First-principles data

Crystal, Case, Method, Remark, Arrhenius activation energy of the reaction from the adsorbed state (250 °C) [eV], Log10 of the prefactor of the reaction from the adsorbed state in s⁻¹ (250 °C), Log10 of the rate constant of the reaction from the adsorbed state in s⁻¹ (250 °C), Log10 of the reverse rate constant in s⁻¹ (250 °C), Log10 of the reaction probability per collision (250 °C)
a-Si3N4 with 4.3 NH2/nm² and 4.3 NH/nm², "reaction N-H* + Ru(EtCp)(dmpd) → N-Ru(EtCp)* + Hdmpd (Ru(EtCp)(dmpd) = (2,4-dimethylpentadienyl)(ethylcyclopentadienyl)ruthenium) at a full inhibitor layer of acetic acid (bound by AcOH + NH2* → C2H3O2* + NH3; 4.3 per nm²), less one molecule per cell,, in-plane cell area 1.16 nm², pressure of the gas 10 Pa", transition-state theory on r2SCAN+rVV10, "not checked against measurements; from a constrained structure, not a true saddle; its edge-sharing tetrahedra may be unusually reactive; one patch of a glass that a learned potential made; the slab has a lower form; with estimated vibrations", 3.15, 14.3, -16.0, 4.5, -26.3